Simulation summary

We ran r²SCAN on the (100) facet of Ga₄InAs₂Sb₃ [I4̄m2] (8.5-Å-thick slab) and found that its surface energy is 0.5 J/m2.